α-Al2O3 in R-3c, No. 167, substitutional Fe on the Al site, 1 out of 16 / PBEsol+DMFT / long-time d-shell moment in the paramagnet (maximum over sites): 4.699 μB / largest instantaneous d-shell moment m_inst: 4.725 μB